Simulation summary

We ran DFT (r2SCAN) on Nb4VC4 (I4/m) and found that its formation energy is -0.7 eV/atom. When Pu2Pt2Pb (P4/mbm) is calculated with PET-OMat-S (machine-learned potential), the compression modulus is 96 GPa.